[r2SCAN-D4/SMD//B3LYP-D4] the aqueous cleavage of the Si-Si bond of SiH3-SiH3 (a cluster model of silicon) by OH⁻, 4 further explicit waters, etchant at 1 mol/L, associative path (remark: this method missed its lab check; the change with temperature is unreliable): lg(k/s⁻¹) per bond from Eyring theory at 80 °C and c(etchant) = 1 mol/L = 4.1
[ωB97M-V/C-PCM//B3LYP-D4] aqueous Si-Si bond oxidation reaction SiH(SiH3)2-SiH3 + H2O2 (cluster model of silicon), stepwise oxidation mechanism, 6 additional explicit waters, etchant concentration 1 mol/L (remark: this method missed its lab check; the change with temperature is unreliable): lg(k/s⁻¹) per bond from Eyring theory at 80 °C and c(etchant) = 1 mol/L = -7.8
[LC-ωPBE-D3(BJ)/SMD//B3LYP-D4] reaction of H3O⁺(aq) with the GeO2 model cluster Ge(OH)3-OGe(OH)3 that hydrolyzes the Ge–O bond, associative pathway, 4 additional explicit waters, etchant concentration 1 mol/L (remark: this method missed its lab check; the change with temperature is unreliable; probably too high, as the hydronium must stay beside the bond): lg(k/s⁻¹) per bond from Eyring theory at 80 °C and c(etchant) = 1 mol/L = 3.4, lg(k/s⁻¹) per bond from Eyring theory at 160 °C and c(etchant) = 1 mol/L = 2.9
[ωB97M-V/C-PCM//B3LYP-D4] the aqueous cleavage of the Si-N bond of Si(CH2SiH3)(OH)2-NHSiH3 (a cluster model of SiCN) by H3PO4 with H3O⁺, 3 further explicit waters, etchant at 1 mol/L, its parts already together, associative path (remark: this method missed its lab check; the change with temperature is unreliable; ωB97M-V's Si-N barriers are far below those from measured etch rates): log₁₀(k_TST/s⁻¹) per bond (80 °C, [preassociated etchant] = 1 M) = 3.4, log₁₀(k_TST/s⁻¹) per bond (160 °C, [preassociated etchant] = 1 M) = 2.9
[PBE0-D3(BJ)/SMD//B3LYP-D4] hydrolysis of the Si–H bond of the silicon cluster model Si(SiH3)3-H in water, no added explicit waters, c(etchant) = 1 mol dm⁻³, adduct-free direct pathway (remark: this method missed its lab check; the change with temperature is unreliable): log10(k_Eyring/s⁻¹) per bond at 80 °C in pure water = -14.9, log10(k_Eyring/s⁻¹) per bond at 160 °C in pure water = -10.5
[ωB97M-V/C-PCM//B3LYP-D4] the aqueous cleavage of the Si-Ge bond of Si(GeH3)(OH)2-GeH3 (a cluster model of SiGe) by HF, 4 further explicit waters, etchant at 1 mol/L, associative path (remark: this method missed its lab check; the change with temperature is unreliable; ωB97M-V's barriers for Ge and SiGe are far above those from measured etch rates): lg(k/s⁻¹) per bond from Eyring theory at 80 °C and c(etchant) = 1 mol/L = 1.8
[ωB97M-V/C-PCM//B3LYP-D4] the aqueous oxidation of the Ge-H bond of Ge(SiH3)3-H (a cluster model of SiGe) by peracetic acid with HF, 3 further explicit waters, etchant at 1 mol/L, its parts already together, one-step oxidation (remark: this method missed its lab check; the change with temperature is unreliable; B3LYP-D4 and ωB97M-V disagree, so the saddle may be misplaced; probably too high, as this functional overestimates saddles with a long O-O bond; ωB97M-V's barriers for Ge and SiGe are far above those from measured etch rates): log₁₀(k_TST/s⁻¹) per bond (80 °C, [preassociated etchant] = 1 M) = -8.9
[PBE0-D3(BJ)/SMD//B3LYP-D4] H3PO4-promoted hydrolytic Si-H bond rupture in the Si(GeH3)3-H cluster of SiGe in water, direct reaction in 1 M etchant without forming an adduct, 3 extra explicit solvent waters (remark: this method missed its lab check; the change with temperature is unreliable): lg(k/s⁻¹) per bond from Eyring theory at 80 °C and c(etchant) = 1 mol/L = -9.5, lg(k/s⁻¹) per bond from Eyring theory at 160 °C and c(etchant) = 1 mol/L = -7.3